First-principles data

r2SCAN+D3(BJ) run on Zr2Sn3S5Se5 [P1], Cl substituting for S (site 1 of 5), 1 in 10 finished: lattice constant a = 3.730 Å, lattice constant b = 6.100 Å, lattice constant c = 16.55 Å, mean distance from the doped site to its 3 nearest neighbours = 2.797 Å, change in volume per atom = 0.793 %
DFT-r2SCAN run on Ca2SnO4 [Pbam], Zr substituting for Sn, 1 in 4 finished: lattice constant a = 5.740 Å, lattice constant b = 9.741 Å, lattice constant c = 3.274 Å, mean distance from the doped site to its 6 nearest neighbours = 2.125 Å, change in volume per atom = 0.439 %
DFT-PBEsol run on LaCu2Sb2 [Cmme], As substituting for Sb (5-fold site), 1 in 12 finished: lattice constant a = 6.454 Å, lattice constant b = 6.506 Å, lattice constant c = 9.969 Å, mean distance from the doped site to its 5 nearest neighbours = 2.411 Å, change in volume per atom = -1.361 %
DFT-PBEsol run on tetragonal Hf2CoNi3Si4 [P-4m2], bismuth substitutional on silicon (Bi_Si) (next to 2 Co, 2 Ni and 1 Si), 12.5% Bi finished: lattice constant a = 3.765 Å, lattice constant c = 9.838 Å, mean distance from the doped site to its 5 nearest neighbours = 2.506 Å, change in volume per atom = 5.819 %